{"compound": "cubic ordered Mg0.125Zn0.875Se", "space_group": "F-43m", "method": "r2SCAN", "ρ [g cm⁻³]": 4.99, "E_compound − E_competing phases [meV atom⁻¹]": 9, "cohesive energy (E_coh) [eV per atom]": 2.93}
{"compound": "monoclinic SrBi2NiSe5", "space_group": "P21/c", "method": "r2SCAN", "ρ [g cm⁻³]": 6.71, "E_compound − E_competing phases [meV atom⁻¹]": 65, "cohesive energy (E_coh) [eV per atom]": 3.41}
{"compound": "trigonal ZrW2N4", "space_group": "P-31m", "method": "r2SCAN+rVV10", "ρ [g cm⁻³]": 10.79, "cohesive energy (E_coh) [eV per atom]": 7.08, "total density of states (TDOS) at EF [per eV per atom]": 0.054}
{"compound": "hexagonal Y2In3N5", "space_group": "P63/mmc", "method": "r2SCAN", "ρ [g cm⁻³]": 7.28, "E_compound − E_competing phases [meV atom⁻¹]": 145, "cohesive energy (E_coh) [eV per atom]": 4.64}
{"compound": "trigonal AlAsO4", "space_group": "P3121", "method": "r2SCAN", "ρ [g cm⁻³]": 3.34, "E_compound − E_competing phases [meV atom⁻¹]": -91, "cohesive energy (E_coh) [eV per atom]": 5.15, "measured": "density = 3.32 g/cm³ (alarsite)"}
{"compound": "triclinic Y2TaS5", "space_group": "P-1", "method": "r2SCAN+rVV10", "ρ [g cm⁻³]": 5.22, "E_compound − E_competing phases [meV atom⁻¹]": 73, "cohesive energy (E_coh) [eV per atom]": 5.95}
{"compound": "tetragonal CrWF7", "space_group": "P42/mmc", "method": "r2SCAN+U+rVV10", "ρ [g cm⁻³]": 4.15, "E_compound − E_competing phases [meV atom⁻¹]": 123}
{"compound": "tetragonal SiSe2", "space_group": "P42/nmc", "method": "r2SCAN+rVV10", "ρ [g cm⁻³]": 4.21, "cohesive energy (E_coh) [eV per atom]": 3.86, "measured": "SiSe2 (phase not stated): density = 3.665 g/cm³, cohesive energy = 3.61 eV per atom (heats of formation)"}